Computed values

## WGeSi(001) surface (Cmcm, #63), film 9.3 angstroms in thickness
PET-OMat-S (machine-learned potential) results
surface energy: 1.67 J/m2

## WMoN (I-4m2), (100) surface, 6.3 Å film
r²SCAN results
surface energy: 2.08 J/m2

## CaSc2Te2Se2 (P2/m, #10)
GGA-PBEsol results
mean distance from Sc to its 6 nearest neighbours: 2.803 Å

## Sn4Ge7Si (P3m1, #156), neutral Sn antisite on the Ge site (site 1 of 7), cell size N_atoms = 36
LDA results
mean outward shift of the defect site's first shell of neighbours: 0.130 Å
largest shift of a host atom: 0.145 Å

## CrMnAs2 (Pmc21), (010) surface, 6.1 Å film
LDA results
net magnetic moment: 1.25 μB/atom

## MgCdSe2 (I-42d, #122), neutral Cd antisite on the Mg site, 32-atom simulation cell, with respect to the elemental phases
GGA-PBEsol results
formation energy: 1.32 eV

## HfSn2, (0001) film, about 13 Å thick, with In for the outermost Sn
vdW-DF-C09 results
work function: 3.70 eV

## TaNbCo4 (F-43m)
GGA-PBE results
remark: doubtful
largest spin moment on one atom: 0.242 μB

## Ge3Si3N8 (Pm, #6), Sn atom occupying a Si lattice site (site 2 of 3), sublattice concentration 1/6
PBE+D3(BJ) results
calculated widest gap near the Fermi level: 2.832 eV
calculated gap between filled and empty levels: 2.832 eV

## TiGe2O6 (C222, #21)
MACE-MPA-0 (machine-learned potential) results
volume: 18.0 Å³/atom

## LiFe2ZnAs2 (Pmma, #51)
GGA-PBE results
density of states within about 0.4 eV of the Fermi level: 0.582 states/eV per atom

## ZnCd3S2Se2 (Fmm2, #42)
PBE+D3(BJ)+U results
remark: doubtful: it includes the strain energy of another functional's geometry
energy of mixing from Cd2SSe and Zn2SSe in the P-4m2 structure: 5.017 meV/atom

## BaSrZrSnO6 (F-43m, #216)
rigid-ion Morse (force field) results
volume: 14.2 Å³/atom

## wurtzite AlP (P63mc), Sn substituting for Al, 25% Sn
LDA results
calculated widest gap near the Fermi level: 0.792 eV
calculated gap between filled and empty levels: 0.000 eV
lab value: undoped AlP (cubic, F-43m): band gap 2.42 eV

## NaCl-type InP(110) surface, film 7.7 angstroms in thickness
rev-vdW-DF2 results
remark: doubtful: it includes the strain energy of another functional's geometry
surface energy: 0.72 J/m2
lab value: InP (F-43m): surface energy 0.86 J/m² ((110) face, fracture surface energy)

## rutile VO2(001) surface (P4_2/mnm, #136), film 7.0 angstroms in thickness
PBE+U results
largest spin moment on one atom: 1.229 μB

## RuAsP(100) surface (Pmn2_1, #31), film 7.3 angstroms in thickness
GGA-PBEsol results
mean distance to the nearest neighbour: 2.309 Å
distance between the film's outermost nuclei: 5.792 Å
shortest distance between two atoms: 2.249 Å

## YSc2Ga2N5 (R-3m, #166), Cd atom occupying a Ga lattice site, sublattice concentration 1/6
LDA results
remark: doubtful: it includes the strain energy of another functional's geometry
substitution energy: 2.49 eV

## Mg2InGa3O8 (R-3m, #166)
LDA results
calculated widest gap near the Fermi level: 2.636 eV
calculated gap between filled and empty levels: 2.636 eV

## Hf4CN2 (I-4m2, #119), As atom occupying a N lattice site (site 1 of 2), sublattice concentration 1/10
GGA-PBE results
density of states within about 0.4 eV of the Fermi level: 0.474 states/eV per atom

## CeHfN2 (P4/mmm), (110) surface, 4.8 Å film
GGA-PBEsol results
density of states within about 0.2 eV of the Fermi level: 1.186 states/eV per atom

## CrAlB3 (Cm), C substituting for B (site 2 of 3), 1 in 18
GGA-PBEsol results
density of states within about 0.4 eV of the Fermi level: 0.260 states/eV per atom

## Na2SO4-V(010) surface, film 4.8 angstroms in thickness
WC results
remark: doubtful: it includes the strain energy of another functional's geometry
surface energy: 0.34 J/m2

## MgNi2O4 (I4_1/a, #88)
GGA-PBE results
density of states within about 0.4 eV of the Fermi level: 0.410 states/eV per atom
spin polarisation near the Fermi level: 90.50 %
largest spin moment on one atom: 0.781 μB